{"formula": "hexagonal BaInGe4N7", "sg": "P6_3mc", "xc": "DD-RSH-CAM with spin-orbit coupling", "calculated excess of the least direct gap over the band gap by DD-RSH-CAM [eV]": 0.00}
{"formula": "MgSO4", "sg": "R-3c", "xc": "DD-RSH-CAM", "calculated excess of the least direct gap over the band gap by DD-RSH-CAM [eV]": 0.00}
{"formula": "Tl3VO4", "sg": "P63", "xc": "DD-RSH-CAM with spin-orbit coupling", "calculated excess of the least direct gap over the band gap by DD-RSH-CAM [eV]": 0.26}
{"formula": "trigonal Li3Ca2PN4", "sg": "P-3m1", "xc": "DD-RSH-CAM", "calculated excess of the least direct gap over the band gap by DD-RSH-CAM [eV]": 0.48}
{"formula": "bixbyite yttrium oxide", "xc": "DD-RSH-CAM with spin-orbit coupling", "calculated excess of the least direct gap over the band gap by DD-RSH-CAM [eV]": 0.03}
{"formula": "tetragonal strontium peroxide (SrO2)", "sg": "I4/mmm", "xc": "DD-RSH-CAM with spin-orbit coupling", "calculated excess of the least direct gap over the band gap by DD-RSH-CAM [eV]": 0.00}
{"formula": "ZnIn2Se4", "sg": "Fd-3m", "xc": "DD-RSH-CAM with spin-orbit coupling", "calculated excess of the least direct gap over the band gap by DD-RSH-CAM [eV]": 0.06}
{"formula": "Li2HgGeO4", "sg": "Pmn21", "xc": "DD-RSH-CAM with spin-orbit coupling", "calculated excess of the least direct gap over the band gap by DD-RSH-CAM [eV]": 0.52}
{"formula": "cubic spinel germanium nitride", "xc": "DD-RSH-CAM with spin-orbit coupling", "calculated excess of the least direct gap over the band gap by DD-RSH-CAM [eV]": 0.05}
{"formula": "rhombohedral Hf3CO4", "sg": "R-3m", "xc": "DD-RSH-CAM with spin-orbit coupling", "calculated excess of the least direct gap over the band gap by DD-RSH-CAM [eV]": 0.80}
{"formula": "cubic Ru2ZrSi", "sg": "Fm-3m", "xc": "DD-RSH-CAM with spin-orbit coupling", "calculated excess of the least direct gap over the band gap by DD-RSH-CAM [eV]": 0.08}
{"formula": "orthorhombic Li3Cu2Al5S10", "sg": "Pna2_1", "xc": "DD-RSH-CAM with spin-orbit coupling", "calculated excess of the least direct gap over the band gap by DD-RSH-CAM [eV]": 0.00}
{"formula": "LiSr2Zn2GaN4", "sg": "P21/m", "xc": "DD-RSH-CAM with spin-orbit coupling", "calculated excess of the least direct gap over the band gap by DD-RSH-CAM [eV]": 0.00}
{"formula": "KC2PO4N4H6", "sg": "Fdd2", "xc": "DD-RSH-CAM", "calculated excess of the least direct gap over the band gap by DD-RSH-CAM [eV]": 0.03}